Calculated properties

half-Heusler ScPtSb
functional: GGA-PBEsol
longitudinal wave speed cL in a polycrystal: 4.628 km/s
polycrystalline shear wave velocity: 2.488 km/s
Debye characteristic temperature from elastic data: 299.9 K

CoPt2Pd in P4/mmm
functional: GGA-PBEsol
longitudinal wave speed cL in a polycrystal: 4.839 km/s
polycrystalline shear wave velocity: 2.519 km/s
Debye characteristic temperature from elastic data: 349.3 K

Ti3Mo5 in Im-3m
functional: PET-OMat-S (machine-learned potential)
longitudinal wave speed cL in a polycrystal: 4.979 km/s
polycrystalline shear wave velocity: 1.264 km/s
Debye characteristic temperature from elastic data: 171.4 K

MgLa2Zn in Fm-3m
functional: MACE-MPA-0 (machine-learned potential)
longitudinal wave speed cL in a polycrystal: 3.547 km/s
polycrystalline shear wave velocity: 1.975 km/s
Debye characteristic temperature from elastic data: 213.5 K

MnFe2Hf3Sb6 in P-31m
functional: GGA-PBEsol
longitudinal wave speed cL in a polycrystal: 4.674 km/s
polycrystalline shear wave velocity: 2.603 km/s
Debye characteristic temperature from elastic data: 317.1 K

Y2AlGaO6 in P21/c
functional: GGA-PBEsol
longitudinal wave speed cL in a polycrystal: 7.560 km/s
polycrystalline shear wave velocity: 4.161 km/s
Debye characteristic temperature from elastic data: 629.9 K

RbLiSO4 in F-43m
functional: MACE-MPA-0 (machine-learned potential)
longitudinal wave speed cL in a polycrystal: 5.137 km/s
polycrystalline shear wave velocity: 2.638 km/s
Debye characteristic temperature from elastic data: 342.2 K

Li2BeSi in F-43m
functional: PET-OMat-S (machine-learned potential)
longitudinal wave speed cL in a polycrystal: 8.690 km/s
polycrystalline shear wave velocity: 5.415 km/s
Debye characteristic temperature from elastic data: 779.0 K

LiRuPdIn in F-43m
functional: PET-OMat-S (machine-learned potential)
longitudinal wave speed cL in a polycrystal: 4.390 km/s
polycrystalline shear wave velocity: 2.139 km/s
Debye characteristic temperature from elastic data: 286.7 K

TiCd2 in P6/mmm
functional: GGA-PBEsol
longitudinal wave speed cL in a polycrystal: 4.448 km/s
polycrystalline shear wave velocity: 2.427 km/s
Debye characteristic temperature from elastic data: 302.6 K

Mg3Hf5ZrN3 in Cm
functional: GGA-PBEsol
longitudinal wave speed cL in a polycrystal: 4.425 km/s
polycrystalline shear wave velocity: 2.322 km/s
Debye characteristic temperature from elastic data: 300.7 K

BaSrTiNbO6 in F-43m
functional: MACE-MPA-0 (machine-learned potential)
longitudinal wave speed cL in a polycrystal: 7.000 km/s
polycrystalline shear wave velocity: 3.940 km/s
Debye characteristic temperature from elastic data: 549.8 K

Y2Co2RhSn in C2/m
functional: GGA-PBEsol
longitudinal wave speed cL in a polycrystal: 4.758 km/s
polycrystalline shear wave velocity: 2.352 km/s
Debye characteristic temperature from elastic data: 304.1 K

Ti2Cu3Ag in P-6m2
functional: HSE
longitudinal wave speed cL in a polycrystal: 5.055 km/s
polycrystalline shear wave velocity: 2.559 km/s
Debye characteristic temperature from elastic data: 352.4 K

Mg3BeP2N6 in P1
functional: GGA-PBEsol
longitudinal wave speed cL in a polycrystal: 9.796 km/s
polycrystalline shear wave velocity: 5.562 km/s
Debye characteristic temperature from elastic data: 853.3 K

Ti2NbIr9 in P-3m1
functional: GGA-PBEsol
longitudinal wave speed cL in a polycrystal: 5.696 km/s
polycrystalline shear wave velocity: 3.283 km/s
Debye characteristic temperature from elastic data: 447.4 K

IrGe2 in Pnnm
functional: GGA-PBEsol
longitudinal wave speed cL in a polycrystal: 4.741 km/s
polycrystalline shear wave velocity: 2.531 km/s
Debye characteristic temperature from elastic data: 327.9 K

LaY3 in Pm-3m
functional: GGA-PBEsol
longitudinal wave speed cL in a polycrystal: 3.503 km/s
polycrystalline shear wave velocity: 1.924 km/s
Debye characteristic temperature from elastic data: 201.4 K

Ga6As5N in P31m
functional: GGA-PBEsol
longitudinal wave speed cL in a polycrystal: 5.067 km/s
polycrystalline shear wave velocity: 2.894 km/s
Debye characteristic temperature from elastic data: 351.1 K

SnGe3Se8 in C2
functional: r²SCAN
longitudinal wave speed cL in a polycrystal: 2.710 km/s
polycrystalline shear wave velocity: 1.583 km/s
Debye characteristic temperature from elastic data: 169.5 K

Ti2IrSi2 in Immm
functional: GGA-PBEsol
longitudinal wave speed cL in a polycrystal: 6.400 km/s
polycrystalline shear wave velocity: 3.540 km/s
Debye characteristic temperature from elastic data: 481.1 K

Zr8Si3Ge in P422
functional: GGA-PBEsol
longitudinal wave speed cL in a polycrystal: 6.275 km/s
polycrystalline shear wave velocity: 3.756 km/s
Debye characteristic temperature from elastic data: 463.6 K

LiScRhSb in F-43m
functional: PET-OMAD-S (machine-learned potential)
longitudinal wave speed cL in a polycrystal: 5.028 km/s
polycrystalline shear wave velocity: 2.685 km/s
Debye characteristic temperature from elastic data: 353.9 K

Hf3Sn in Pm-3n
functional: PET-OMat-S (machine-learned potential)
longitudinal wave speed cL in a polycrystal: 3.463 km/s
polycrystalline shear wave velocity: 1.630 km/s
Debye characteristic temperature from elastic data: 195.4 K